Simulation summary

[PBE] Li4Sc2TaNbS8 in C2/m, No. 12 (remark: doubtful: the cell and its end members may not have kept one structure): ΔH_mix relative to Li2ScTaS4 (P2/m) and Li2ScNbS4 (P2/m) = -1.766 meV/atom
[PBEsol] ordered WGe0.8Si1.2 in P1, No. 1, neutral point defect V(Ge) (site 1 of 4), 30-atom cell, from the pure elements: ΔE_f = 1.63 eV
[optB86b-vdW] VO2 (vanadium(IV) oxide), (100) thin film, about 9 Å thick, with S for the outermost O: work function = 6.00 eV
[LDA] YVSi2 (0 1 0) surface in Pmc21, No. 26, 5.4 Å film (remark: doubtful: it includes the strain energy of another functional's geometry): γ_surf = 1.83 J/m^2
[PBE] orthorhombic PtSi in Pnma, (010) surface, 3.6 Å film: D(E) averaged from about 0.2 eV below to about 0.2 eV above E_F = 0.587 states/eV per atom
[PBEsol] FeNiB2 (1 0 0) surface in Pmn21, No. 31, 4.6 Å film (remark: doubtful): work function = 5.17 eV
[r2SCAN] MnP-type palladium monosilicide (0 1 0) surface, 5.2 Å film: D(E) averaged from about 0.2 eV below to about 0.2 eV above E_F = 0.386 states/eV per atom
[PBEsol] ordered In0.5Ga0.5S in R3m, No. 160, nanosheet, 1 layer (remark: doubtful): IP = 6.14 eV
[PBEsol+D3] zinc blende magnesium selenide (1 1 0) surface, 8.4 Å film: CBM depth below vacuum = 3.66 eV
[PBEsol] GaAl2As3 in I-4m2, (100) surface, 10.0 Å film: γ_surf = 0.78 J/m^2
[WC] rock salt zirconium(IV) carbide (0 0 1) surface, 9.4 Å film: D(E) averaged from about 0.2 eV below to about 0.2 eV above E_F = 0.183 states/eV per atom
[PBEsol] Pb4SnTe5 (11-20) surface in R-3m, No. 166, 4.5 Å film: IP = 4.65 eV
[r2SCAN+rVV10] WMoSe2S2 in P3m1, No. 156: lattice constant a = 3.234 angstrom, length of lattice vector c = 25.61 angstrom
[r2SCAN] HfSiC2 in P3m1, No. 156, point defect Al(Si) (site 2 of 2), 1 in 8 (remark: doubtful: it includes the strain energy of another functional's geometry): substitution energy = 0.96 eV
[SevenNet-l3i5 (machine-learned potential)] Pb2Sb3AsO12 in P312, No. 149 (remark: doubtful: the cell and its end members may not have kept one structure): ΔH_mix relative to PbAs2O6 (P-31m) and PbSb2O6 (P-31m) = 13.31 meV/atom
[PBE+D3] Sn3ZnO4 in Amm2, No. 38, nanosheet, 1 layer: calculated bandgap energy = 2.54 eV
[r2SCAN] ordered Cd0.2Hg0.8Te in F222, No. 22, point defect Bi(Hg) (site 1 of 2), 1 in 12: calculated largest eigenvalue gap in the neighborhood of the Fermi level = 0.406 eV, calculated occupied-unoccupied gap = 0.000 eV [measured: undoped Cd0.2Hg0.8Te (alloy, F-43m): band gap = 0.16 eV (298 K, optical absorption)]
[PBE] HfSiSe (hafnium silicon selenide) in P4/nmm, No. 129, (1 0 0)-oriented surface, 7.1 Å film: nearest-neighbor distance averaged over all atoms = 2.609 angstrom, z_max − z_min of the slab's atomic positions = 5.672 angstrom, minimum nearest-neighbour distance = 2.451 angstrom
[rev-vdW-DF2] TlSbO2 in P4mm, No. 99, point defect Pb(Sb), under -2.25% of biaxial strain in the (001) plane (on the ordered crystal's own axes), 1 in 8 (remark: doubtful): length of lattice vector c = 5.325 angstrom, atomic volume change ΔΩ/Ω_0 = -1.303 %
[r2SCAN+D3(BJ)] Ca2CuO3 (dicalcium cuprate) in Immm, No. 71, (0 0 1)-oriented surface, 18.1 Å film (remark: doubtful: it includes the strain energy of another functional's geometry): γ_surf = 1.18 J/m^2
[PET-OMat-S (machine-learned potential)] MoReS4 in Cm, No. 8, nanosheet, 1 layer (remark: doubtful: it includes the strain energy of another functional's geometry): enthalpy of formation = -0.63 eV atom⁻¹
[PBEsol] ordered Ga0.5Al0.5As (0 1 0) surface in Pmc21, No. 26, 6.9 Å film: IP = 5.20 eV
[PBE0@PBE] Cd2ZnSeTe2 (0 1 0) surface in Imm2, No. 44, 8.7 Å film: IP = 6.00 eV
[GFN1-xTB (tight binding)] NbMoS3Se in P3m1, No. 156, point defect Cl(Se), 1 in 4 (remark: doubtful: it relaxed to a cell whose proportions differ from the given one's by over 8%): D(E) averaged from about 0.4 eV below to about 0.4 eV above E_F = 0.419 states/eV per atom
[PBEsol] ordered Zr0.25Ti0.75Si in Pm, No. 6: D(E) averaged from about 0.4 eV below to about 0.4 eV above E_F = 0.389 states/eV per atom, polycrystalline shear modulus in the Voigt-Reuss-Hill approximation = 101.1 GPa, modulus of elasticity (Hill average) = 248.8 GPa
[r2SCAN] Ga2Al2SbAs3 (11-20) surface in R3m, No. 160, 6.2 Å film: CBM depth below vacuum = 4.80 eV
[PBEsol] SiO2 (silicon(IV) oxide), (110) thin film, about 9 Å thick: lattice constant a = 2.693 angstrom, cell parameter along the b axis = 5.953 angstrom, nearest-neighbor distance averaged over all atoms = 1.739 angstrom, height difference Δz between the highest and lowest atoms = 8.255 angstrom
[SevenNet-l3i5+D3(BJ) (machine-learned potential)] ordered Hf0.75Zr0.25Se2 in P-3m1, No. 164, point defect P(Se) (site 3 of 4), 1 in 24: substitution energy = 1.64 eV
[PBEsol] CuCrSe2 (copper chromium diselenide) in R3m, No. 160: D(E) averaged from about 0.2 eV below to about 0.2 eV above E_F = 0.174 states/eV per atom, average v_F = 1.901 10⁵ m/s, electron spin polarization in an energy window around E_F = 84.12 %, maximum spin magnetic moment on a single atom = 2.927 μ_B
[PBE] Cd4SSeTe2 in Pmm2, No. 25: calculated bandgap energy = 0.42 eV
[PBEsol] SnGeSi4O12 in C2, No. 5: calculated density = 3.366 g/cm^3, nearest-neighbor distance averaged over all atoms = 1.652 angstrom, lattice constant a = 8.879 angstrom, cell parameter along the b axis = 4.904 angstrom, length of lattice vector c = 11.23 angstrom, β (conventional cell) = 90.58 °
[PBEsol] YScIn2N4 in Pmm2, No. 25 (remark: doubtful): m_h* (harmonic average over directions) = 0.674 m_e